Simulation summary

Compound & Case & Functional & Remark & Result \\
\hline
AlMe2Cl adsorbed on GaAs(110), with one OH on each top Ga and one H on each top As & molecular adsorbate, areal density 0.74 nm⁻² & rev-vdW-DF2//r2SCAN+rVV10 & not checked against measurements; the surface is metastable, as it has a lower form; at best metastable, as a reacted form is lower in r2SCAN+rVV10 & adsorption energy relative to ½ [AlMe2Cl]2 -1.11 eV \\
AlCl3 adsorbed on GaN(10-10), with one OH on each top Ga and one H on each top N & coverage 1.01 per nm², intact & HSE06-D3//r2SCAN+rVV10 & not checked against measurements; at best metastable, as a reacted form is lower in r2SCAN+rVV10 & adsorption energy referenced to half a gas-phase Al$_2$Cl$_6$ molecule -1.80 eV \\
AlMe3 adsorbed on fluorinated α-Al2O3(0001), with 15.3 bridging F per nm² & molecular adsorbate, areal density 0.73 nm⁻² & r2SCAN+rVV10 & not checked against measurements & energy of adsorption from one-half of an isolated hexamethyldialuminum molecule 0.16 eV \\
AlMe2Cl adsorbed on bare rutile TiO2(110) & coverage 0.87 per nm², intact & ωB97M-V//r2SCAN+rVV10 & not checked against measurements; depends on the slab's thickness & adsorption energy relative to ½ [AlMe2Cl]2 -1.43 eV \\
AlCl3 adsorbed on Si0.5Ge0.5(100), with OH on each dimer's Si and H on its Ge, on alternate sides of the row & coverage 0.82 per nm², intact & r2SCAN+rVV10 & not checked against measurements; one random arrangement of the alloy & adsorption energy referenced to half a gas-phase Al$_2$Cl$_6$ molecule -1.17 eV \\
surface-bound atomic chlorine on iridium (100) & most favorable site, 1.7 Cl atoms nm⁻² & RPBE on rescaled rev-vdW-DF2 geometries & the same calculation in rev-vdW-DF2 missed its lab check on pure metals; the real surface reconstructs, unlike this one & adsorption energy (Cl taken from gaseous HCl minus ½ H2, negative if exothermic) -0.74 eV \\
AlMe3 adsorbed on β-Si3N4(0001) with 6.0 Si-H and 6.0 NH per nm² & molecular adsorbate, areal density 0.67 nm⁻² & rev-vdW-DF2//r2SCAN+rVV10 & not checked against measurements & energy of adsorption from one-half of an isolated hexamethyldialuminum molecule -0.43 eV \\
AlCl3/H-diamond(111) adsorption system (one H per top C atom) & intact molecule, surface coverage 1.14 nm^-2 & ωB97M-V//r2SCAN+rVV10 & not checked against measurements & adsorption energy referenced to half a gas-phase Al$_2$Cl$_6$ molecule 0.16 eV \\
AlMe2Cl adsorbed on bare monoclinic ZrO2(-111) & molecular adsorbate, areal density 0.75 nm⁻² & r2SCAN+rVV10 & not checked against measurements & adsorption energy relative to ½ [AlMe2Cl]2 -2.12 eV \\
single Ne atom on a freestanding h-BN monolayer with one N vacancy & the relaxed defect's two sides differ, and one is called the upper & RPBE-D3(0) on r2SCAN+rVV10 geometries & r2SCAN+rVV10 missed its lab check on the few such cases measured & adsorption energy (in its physisorption well on the upper side, negative if bound) -0.036 eV \\
surface-bound atomic oxygen on copper (100) & most favorable site, 1.7 O atoms nm⁻² & RPBE on rescaled rev-vdW-DF2 geometries & the same calculation in rev-vdW-DF2 missed its lab check on pure metals & energy of adsorption per O atom from H$_2$O gas with release of H$_2$ gas (negative for an exothermic process) 0.67 eV \\
Cl adsorbed on Si-terminated NiSi$_2$(111) & most favorable site, 2.0 Cl atoms nm⁻² & rev-vdW-DF2 & this method missed its lab check on pure metals & adsorption energy (Cl taken from gaseous HCl minus ½ H2, negative if exothermic) -1.29 eV \\
one H2S molecule on free-standing pristine hexagonal bilayer SiO2 & - & rev-vdW-DF2 on r2SCAN+rVV10 geometries & r2SCAN+rVV10 missed its lab check on the few such cases measured & E$_{ads}$ (physisorption, negative = bound) -0.150 eV; energy in the potential well inside the pore with respect to the isolated gas species 0.394 eV \\
atomic B on the stepped Mo(321) surface & 1.8 B atoms/nm², most stable site & r2SCAN+rVV10 on rescaled rev-vdW-DF2 geometries & the same calculation in rev-vdW-DF2 missed its lab check on pure metals & boron adsorption energy ΔE$_{ads}$ referenced to BH$_3$(g) − 3/2 H$_2$(g) (negative values are exothermic) -1.31 eV \\
AlMe3 on Cl-terminated Ge(100)-(2×1) with one Cl per dimer atom & molecular adsorbate, areal density 0.78 nm⁻² & ωB97M-V//r2SCAN+rVV10 & not checked against measurements; at best metastable, as a reacted form is lower in r2SCAN+rVV10 & energy of adsorption from one-half of an isolated hexamethyldialuminum molecule 0.07 eV \\
one Ne atom on free-standing pristine monolayer 1H-WS2 & - & rev-vdW-DF2 on r2SCAN+rVV10 geometries & r2SCAN+rVV10 missed its lab check on the few such cases measured & E$_{ads}$ (physisorption, negative = bound) -0.046 eV; energy in the potential well inside the pore with respect to the isolated gas species 8.82 eV \\
O adsorbed on Al-terminated Al$_3$Ti(110) & most favorable site, 1.4 O atoms nm⁻² & BEEF-vdW on rescaled rev-vdW-DF2 geometries & the same calculation in rev-vdW-DF2 missed its lab check on pure metals & energy of adsorption per O atom from H$_2$O gas with release of H$_2$ gas (negative for an exothermic process) -1.88 eV \\
AlMe3 adsorbed on hydroxylated monoclinic HfO2(-111), with 2.3 terminal OH, 2.3 bridging OH and 2.3 H2O per nm² & molecular adsorbate, areal density 0.76 nm⁻² & r2SCAN+rVV10 & not checked against measurements; a bond of the surface opens & energy of adsorption from one-half of an isolated hexamethyldialuminum molecule -1.10 eV \\
clean InP(110) & reaction As2(g) → As2* (adsorption of a growth species), 1.47 nm² cell & RPBE//r2SCAN+rVV10 & not checked against measurements & reaction energy for adsorption (negative if exothermic) -0.55 eV \\
surface-bound atomic chlorine on ruthenium (0001) & most favorable site, 1.7 Cl atoms nm⁻² & r2SCAN+rVV10 on rescaled rev-vdW-DF2 geometries & the same calculation in rev-vdW-DF2 missed its lab check on pure metals & adsorption energy (Cl taken from gaseous HCl minus ½ H2, negative if exothermic) -1.79 eV \\
AlMe2Cl adsorbed on AlN(0001), with NH2 on three in four of the top Al atoms and NH3 on the rest & coverage 1.00 per nm², intact & HSE06-D3//r2SCAN+rVV10 & not checked against measurements; the slab has an unscreened polarization field & adsorption energy relative to ½ [AlMe2Cl]2 -0.76 eV \\
AlMe2Cl adsorbed on 4H-SiC(000-1), with one H on each top C atom & molecular adsorbate, areal density 1.02 nm⁻² & ωB97M-V//r2SCAN+rVV10 & not checked against measurements & adsorption energy relative to ½ [AlMe2Cl]2 0.16 eV \\
H adsorbed on Si-terminated CoSi$_2$(111) & most favorable site, 2.0 H atoms nm⁻² & RPBE on rescaled rev-vdW-DF2 geometries & the same calculation in rev-vdW-DF2 missed its lab check on pure metals; the thin clean slab is slightly more stable with its upper planes slid & dissociative adsorption energy of gaseous H$_2$ per H atom (negative for exothermic adsorption) -0.25 eV \\
AlMe2Cl adsorbed on hydroxylated bixbyite In2O3(111), with 3.4 bridging OH per nm² & molecular adsorbate, areal density 0.56 nm⁻² & ωB97M-V//r2SCAN+rVV10 & not checked against measurements; at best metastable, as a reacted form is lower in r2SCAN+rVV10 & adsorption energy relative to ½ [AlMe2Cl]2 -2.07 eV \\